Computed values

## Al₄Ni₁₃Y₆ [#229]
r²SCAN results
unscreened Drude ħω_p: 2.72 eV
first (lowest) plasmon energy: 13.84 eV
LSPR quality factor −ε′/ε″ (λ = 633 nm): 0.34
total solar absorptance of an opaque surface: 39 %
visible transmittance T_vis at a film thickness of 10 nm: 24 %
mean interband ε″ (800–2500 nm): 45